DFT results

With PBE, we obtain for LaFe12B6 (R-3m) a net spin moment of 1.00 μB/atom.

With PBE+U, we obtain for CaLa2FeO6 (R-3) (+1% uniaxial strain along [0001]) a net spin moment of 0.40 μB/atom.

Calculations on CoLiF4 (P21/c) (in the ferromagnetic phase) with PBEsol yield a net spin moment of 0.67 μB/atom.

With r2SCAN, we obtain for TiBiFe2O6 (R3) (+3% biaxial strain in the (0001) plane) a net spin moment of 0.03 μB/atom.

Calculations on CrHfEuKO6 (F-43m) with HSE06 yield a net spin moment of 0.80 μB/atom.

With PBE, we obtain for Mn2NCl (P3m1) (biaxially strained by +1.2% in the (0001) plane) a net spin moment of 0.91 μB/atom.

With LDA, we obtain for Co2VGe (Fm-3m) a net spin moment of 0.56 μB/atom.

With PBE, we obtain for NiS (P63/mmc) (keeping the CuS lattice) a net spin moment of 0.25 μB/atom.

With PBE, we obtain for a nanosheet of TaCrSe4 a net spin moment of 0.42 μB/atom.

With vdW-DF, we obtain for NiCoFe2B4 (Pm) (biaxially strained by +2% in the (001) plane) a net spin moment of 0.14 μB/atom.

Calculations on In9Fe4Y2La9 (Cmmm) with PBE yield a net spin moment of 0.23 μB/atom.

With r2SCAN, we obtain for SnCo2Zr (Fm-3m) (keeping the TiCo2Sn lattice) a net spin moment of 0.50 μB/atom. When unstrained SnCo2Zr (L2_1, Fm-3m) is measured, the saturation moment per atom is 0.378 μB.